HgTlCl3 [No. 62]; SevenNet-l3i5 (machine-learned potential); E_form -0.83 eV per atom